Computed values

- BaYCuFeO5 (P4mm): r²SCAN+U V<sub>zz</sub>(Ba) 10.2 ×10²¹ V/m², η of the EFG at Ba 0.00, absolute value of eQV_zz/h at the barium nucleus 58.3 MHz, highest NQR transition frequency for Ba 29.1 MHz, V<sub>zz</sub>(Y) -1.36 ×10²¹ V/m², η of the EFG at Y 0.00
- Ba<sub>3</sub>AsOCl (P2<sub>1</sub>/m, No. 11): r²SCAN+rVV10 V<sub>zz</sub>(As) 3.43 ×10²¹ V/m², η of the EFG at As 0.11, absolute value of eQV_zz/h at the arsenic nucleus 25.8 MHz, highest NQR transition frequency for As 12.9 MHz, V<sub>zz</sub>(O) 1.72 ×10²¹ V/m², η of the EFG at O 0.88
- C14H13N2O6V (P-1): r²SCAN+rVV10 average volume of nitrogen atoms by Bader partitioning 12.7 Å³, average volume of hydrogen atoms by Bader partitioning 6.4 Å³, average volume of vanadium atoms by Bader partitioning 6.9 Å³, average volume of carbon atoms by Bader partitioning 9.5 Å³, average volume of oxygen atoms by Bader partitioning 14.7 Å³
- BaSr<sub>2</sub>Sn<sub>6</sub> (P6/mmm, No. 191): r²SCAN reflection dip wavelength λ<sub>dip</sub> 460 nm, R at the reflectance dip 44 %